formula  symmetry  system  functional  remark  defect formation enthalpy ΔHf [eV]
Heusler LiPd2Ge  Fm-3m  neutral Ge vacancy, 32-atom cell, from the pure elements  rSCAN  doubtful: it includes the strain energy of another functional's geometry  1.97
SnGe  P3m1  neutral Sn vacancy (site 1 of 4), 32-atom cell, Ge-rich  PBEsol  doubtful: it includes the strain energy of another functional's geometry  1.77
Pt2AgZn intermetallic  Pmmm, no. 47  neutral v_Zn, +1% biaxial strain in the (100) plane ({100} in the parent tetragonal cell), 32-atom supercell, referenced to the pure elements  PBE  doubtful: it includes the strain energy of another functional's geometry  2.80
lithium tantalum niobium oxide Li2TaNbO6  R3, no. 146  neutral Li_Ta, 40-atom supercell, elemental reference states  PET-OMat-S (machine-learned potential)  -  12.22
ScAl2As3  P-6m2  neutral As vacancy (next to 6 Al), 24-atom cell, from the pure elements  PET-OMAD-S (machine-learned potential)  -  1.68
wurtzite MgTe  -  neutral O_i, Mg-rich environment, 36 atoms per supercell  LAK  doubtful: it includes the strain energy of another functional's geometry  -1.44
titanium niobium hydride TiNbH4  R-3m, no. 166  neutral v_Ti, 24-atom supercell, elemental reference states  r2SCAN  doubtful: it includes the strain energy of another functional's geometry  2.07
Sb4Se3Te3  P1, no. 1  neutral v_Sb (site 2 of 4), 30-atom supercell, elemental reference states  PET-OMat-S (machine-learned potential)  doubtful: it includes the strain energy of another functional's geometry  1.34
W4GeSi7  Amm2, no. 38  neutral v_W (next to 3 Ge and 7 Si), 36-atom supercell, elemental reference states  PBEsol  -  2.62
gallium aluminum phosphide GaAlP2  P3m1, no. 156  neutral P_Ga, 36-atom supercell, elemental reference states  PBEsol  -  2.48
Nb2S3Se  P3m1, no. 156  neutral v_Nb (next to 3 S and 3 Se), 24-atom supercell, elemental reference states  PBE  doubtful: it includes the strain energy of another functional's geometry  4.19
GdFeO3-type BaZrS3  -  neutral v_S (next to 1 Zr), 40-atom supercell, elemental reference states  PBEsol  -  3.13
β-WB  Cmcm  neutral W vacancy, 28-atom cell, W-rich  PBEsol  -  1.47
cadmium zirconium antimonide CdZrSb2  P3m1, no. 156  neutral Sb_i, 36-atom supercell, elemental reference states  TPSS  doubtful: it includes the strain energy of another functional's geometry  0.43
AgAl intermetallic  Pmmn, no. 59  neutral H_i, -1.2% biaxial (010) strain, 32-atom supercell, Ag-rich conditions  r2SCAN  doubtful: it includes the strain energy of another functional's geometry  0.84
PbSi4C5  I-4, no. 82  neutral v_C (4-fold site), 30-atom supercell, elemental reference states  r2SCAN  doubtful: it includes the strain energy of another functional's geometry  5.11
Sn3GeO8  P2/m, no. 10  neutral Li_i, 24-atom supercell, elemental reference states  SevenNet-l3i5+D3(BJ) (machine-learned potential)  -  -1.09
BaHfSbBi  R3m, no. 160  neutral Ba_Hf, 28-atom supercell, elemental reference states  r2SCAN+rVV10  doubtful: it includes the strain energy of another functional's geometry  -0.35
zirconium titanium nitride ZrTiN2  R-3m, no. 166  neutral v_Zr, 28-atom supercell, elemental reference states  PBE  -  2.34
Cd3Hg3S2Se4  P3m1, no. 156  neutral v_Hg (site 1 of 3), 36-atom supercell, elemental reference states  PBEsol  -  2.53
iron boride Fe2B  I4/mcm, no. 140  neutral B_Fe, Fe-rich environment, 24 atoms per supercell  PBEsol  -  2.84
palladium nickel germanide PdNiGe  P4/nmm, no. 129  neutral v_Ni, 24-atom supercell, elemental reference states  LDA  doubtful: it includes the strain energy of another functional's geometry  1.34
cubic spinel ZnAl2S4  -  neutral v_Zn, 28-atom supercell, elemental reference states  optB88-vdW  doubtful: it includes the strain energy of another functional's geometry  3.53
hafnium titanium nitride HfTi2N3  P-3m1, no. 164  neutral v_N (next to 6 Ti), 24-atom supercell, elemental reference states  PET-MAD-S 1.6 (machine-learned potential)  -  2.88
Ni6GaSn  P-6m2  neutral Ni vacancy (site 1 of 2), 24-atom cell, from the pure elements  LDA  doubtful: it includes the strain energy of another functional's geometry  1.39
palladium indium antimonide Pd2InSb  P4/mmm, no. 123  neutral v_Sb, 32-atom supercell, elemental reference states  PBEsol  -  0.70
strontium tin phosphide SrSnP  P4/nmm, no. 129  neutral v_Sr, 24-atom supercell, elemental reference states  PET-OMat-S (machine-learned potential)  -  3.97
potassium lithium telluride KLiTe  P4/nmm, no. 129  neutral O_i, 24-atom supercell at -1% equibiaxial strain parallel to (001), pure elements as reservoirs  PBE  -  -1.18
HfTa2NbC4  Cmmm  neutral Hf vacancy, 32-atom cell, from the pure elements  PET-OMAD-S (machine-learned potential)  -  5.89
BiSbSe2Te  -  neutral Se vacancy (next to 2 Bi and 1 Sb) in a sheet, 20-atom cell, from the pure elements  vdW-DF-cx  doubtful: it includes the strain energy of another functional's geometry  1.51
stishovite (SiO2)  -  neutral H_i, Si-rich environment, 24 atoms per supercell  PET-OMat-S (machine-learned potential)  -  2.76
HfTiGe2Te8  Cm, no. 8  neutral v_Ge (next to 3 Te and 1 Ti), 36-atom supercell, elemental reference states  r2SCAN+rVV10  doubtful: it includes the strain energy of another functional's geometry  1.55